Simulation summary

Q: What does r2SCAN give for ThWO4(TeO3) [P21/c]?
A: The shear modulus is 44.3 GPa, the Young's modulus is 116 GPa, the Poisson ratio is 0.31, the density is 8.01 g/cm³, the hydrostatic bulk modulus is 99.8 GPa and the universal anisotropy index is 0.37.

Task: estimate the r2SCAN+rVV10 result for monoclinic TlGaSe2 [C2/c].
Answer: mean Bader basin volume (Tl) 30.9 Å³, mean Bader basin volume (Ga) 14.1 Å³ and mean Bader basin volume (Se) 32.9 Å³